Computed values

Crystal & Symmetry & Method & m$_h$* along the heaviest direction [mₑ] & VB1–VB2 splitting at the VBM [eV] & Minimum splitting between the top two valence bands near the VBM [eV] & Energy separation between the VBM and the opposite-spin valence band edge [eV] \\
\hline
Zn4SeS3 & R3m & DFT-r2SCAN & 29.07 & 0.00 & 0.00 & 0.00 \\
tetragonal MgHgSn$_2$P$_4$ & I$\bar{4}$ & DFT-r2SCAN & 0.54 & 0.03 & 0.00 & 0.00 \\
orthorhombic In$_2$AlN$_3$ & Cmc2$_1$ & r2SCAN+rVV10 & 2.32 & 0.01 & 0.00 & 0.00 \\